DFT results

We ran DFT (PBE) on FeCr3O6 (R3, no. 146) (remark: doubtful: the gap is so narrow that the bands may be inverted) and found that its orientationally averaged effective hole mass (harmonic average) is 2.796 m_e. We ran SevenNet-l3i5+D3(BJ) (machine-learned potential) on Sr2ScBiO6 (P4/mmm) and found that its mean atomic volume is 14.4 A^3/atom. We ran DFT (PBE) on NiFeAs6 (C2/m, no. 12) and found that its a-axis length is 11.74 angstrom, its b-axis length is 8.310 angstrom, its c-axis lattice parameter is 8.306 angstrom and its ∠(a, c) of the conventional cell is 134.9 deg. We ran DFT (PBE) on SnGeO2Se2 (Cmmm, no. 65) (in the unit cell of SnGeO2S2) and found that its electronic DOS in a window of about ±0.2 eV centered on the Fermi energy is 0.236 states/eV per atom. When TiZrHf2O8 (Pmm2, no. 25) is calculated with HSEsol, the computed E_g (direct) is 4.415 eV. We ran DFT (PBEsol) on Al4AsSb3 (Cm) (+0.75% biaxial strain in the (010) plane) and found that its distance from aluminum to the furthest atom in its first coordination sphere is 2.712 angstrom and its ε_zz (z normal to the (010) plane) is -0.474 %. We ran Stillinger-Weber (force field) on HgCd4Te5 (I-4, no. 82) ((001)-plane biaxial strain: -1%) and found that its mean atomic volume is 33.6 A^3/atom. When PtNi3Al4 (P4/mmm) (+1.6% biaxial strain in the (001) plane) is calculated with MACE-MPA-0 (machine-learned potential), the strain-induced change in total energy is 1.874 meV atom⁻¹ and the average in-plane stress (tensile positive) is 1.474 GPa. We ran PW91 on Si2GeSn (R3m, no. 160) and found that its electronic DOS in a window of about ±0.2 eV centered on the Fermi energy is 0.056 states/eV per atom. We ran r2SCAN0 on AlScN2 (P4/mmm, no. 123) and found that its computed E_g (direct) is 2.904 eV. When Sr3TiO5 (I4/mcm) is calculated with DFT (PBEsol) (remark: doubtful), the orientationally averaged effective hole mass (harmonic average) is 1.544 m_e. When Ca2BiNbO6 (I4/m) is calculated with mBJ, the computed E_g (direct) is 2.568 eV. We ran SevenNet-l3i5 (machine-learned potential) on TaGaC2 (P6_3mc, no. 186) and found that its mean atomic volume is 13.3 A^3/atom. When SnCdSSe (P4/mmm, no. 123) is calculated with DFT (PBE), the mass density is 5.847 g/cc, the mean nearest-neighbor separation is 2.858 angstrom, the a-axis length is 4.123 angstrom, the c-axis lattice parameter is 5.715 angstrom and the average Cd-site bond length (6 nearest neighbors) is 2.896 angstrom. When PbCa3Se4 (Pmmm, no. 47) is calculated with HSE06@PBE, the computed energy band gap is 2.33 eV. When AlScBiLaO6 (I-4, no. 82) is calculated with MACE-MPA-0 (machine-learned potential), the mean atomic volume is 12.2 A^3/atom.